Calculations on the (112̄0) face of AlGaPdLa in R3m, #160 (film thickness 8.5 Å) with GGA-PBEsol yield a surface energy of 1.34 J/m^2.
With LDA, we obtain for the (100) face of CoRh₂Mo in I4/mmm, #139 (film thickness 5.6 Å) (remark: doubtful: it includes the strain energy of another functional's geometry) a surface energy of 3.53 J/m^2.
Calculations on the (100) face of RuNb₇ in I4/mmm, #139 (film thickness 6.9 Å) with HSE12s (remark: doubtful: it includes the strain energy of another functional's geometry) yield a surface energy of 2.62 J/m^2.
Calculations on the (100) face of Cu₃Ni₂Y₂ in C2/m, #12 (film thickness 13.2 Å) with r2SCAN+rVV10 yield a surface energy of 1.39 J/m^2.
With r²SCAN, we obtain for the (001) face of SrHN in Cmcm, #63 (film thickness 16.3 Å) a surface energy of 0.37 J/m^2.
Calculations on the (110) face of ZnAgZr₄ in P4/mmm, #123 (film thickness 6.9 Å) with r2SCAN+D3(BJ)-ATM yield a surface energy of 1.97 J/m^2.
With MACE-MPA-0 (machine-learned potential), we obtain for the (0001) face of Co₉Nb₂Ta in R3̄m, #166 (film thickness 18.5 Å) a surface energy of 2.25 J/m^2.
Calculations on the (110) surface of Rh4NiIn5 in P4/mmm (4.4 Å film) with GGA-PBEsol yield a surface energy of 1.38 J/m^2.
With r2SCAN+D3(BJ)-ATM, we obtain for the (010) surface of KCNSe in P21/c (7.5 Å film) a surface energy of 0.19 J/m^2.
Calculations on the (100) surface of Y2ScIn2 in P4/mbm (7.8 Å film) with r²SCAN yield a surface energy of 1.42 J/m^2.
Calculations on the (110) face of CuPd₂Fe in P4/mmm, #123 (film thickness 3.8 Å) with r²SCAN yield a surface energy of 1.77 J/m^2.
Calculations on the (100) face of gadolinium ditelluride in P4/nmm, #129 (film thickness 6.6 Å) with HSE06 (remark: doubtful: it includes the strain energy of another functional's geometry) yield a surface energy of 0.67 J/m^2.
Calculations on the (101̄0) face of Zn₂AgAu₂Sr in P3̄m1, #164 (film thickness 7.7 Å) with optB88-vdW yield a surface energy of 1.22 J/m^2.
With HSE06, we obtain for the (010) face of Zn₂RhIr₂Y₃Mg in Amm2, #38 (film thickness 6.2 Å) (remark: doubtful: it includes the strain energy of another functional's geometry) a surface energy of 1.50 J/m^2.
With GGA-PBEsol, we obtain for the (010) face of AlNb₅ in Cmmm, #65 (film thickness 6.8 Å) a surface energy of 2.72 J/m^2.
With SOGGA, we obtain for the (101̄0) face of Al₃PtTa₂ in P6₃/mmc, #194 (film thickness 4.5 Å) (remark: doubtful: it includes the strain energy of another functional's geometry) a surface energy of 2.45 J/m^2.
Calculations on the (112̄0) face of GaInPSb in P3m1, #156 (film thickness 6.3 Å) with PBEsol+D3(BJ) (remark: doubtful: it includes the strain energy of another functional's geometry) yield a surface energy of 0.62 J/m^2.
Calculations on the (110) face of InAuMgCa in C2/m, #12 (film thickness 12.4 Å) with rMS-RPBEl (remark: doubtful: it includes the strain energy of another functional's geometry) yield a surface energy of 0.92 J/m^2.
Calculations on the (100) surface of La4Pd2Ag5 in P2/m (7.4 Å film) with PET-MAD-S 1.6 (machine-learned potential) yield a surface energy of 1.13 J/m^2.
With PET-OMat-S (machine-learned potential), we obtain for the (001) face of FeCa₄O₅ in I4/m, #87 (film thickness 9.4 Å) a surface energy of 0.62 J/m^2.
Calculations on the (110) face of C1b MnNiSb (film thickness 10.3 Å) with MACE-MPA-0 (machine-learned potential) yield a surface energy of 1.09 J/m^2.
With GGA-PBEsol, we obtain for the (100) face of InNi₂Pu₂ in P4/mbm, #127 (film thickness 14.2 Å) (remark: not the ground state) a surface energy of 1.46 J/m^2.
Calculations on the (112̄0) face of HfSrSb₂ in R3̄m, #166 (film thickness 4.2 Å) with GGA-PBEsol yield a surface energy of 0.69 J/m^2.
Calculations on the (100) face of SnPb₄S₅ in I4/m, #87 (film thickness 9.3 Å) with LDA (remark: doubtful: it includes the strain energy of another functional's geometry) yield a surface energy of 0.43 J/m^2.